When the reaction AlI2* + F* + HI(g) → AlI3* + HF(g) at a top Al atom (originally bonded to 3 F and 3 O) on fluorinated (0001)-oriented alpha-phase Al2O3, fluorine areal density 10.2×10¹⁴ cm⁻² (1.37 nm² cell of a rebuilt version of the surface) is calculated with rev-vdW-DF2//r2SCAN+rVV10 (remark: not checked against measurements; a state may be metastable; the starting site has a lower form; the surface has many rebuilt forms, and lower ones may exist), the reaction energy of the ligand's uptake is 1.40 eV.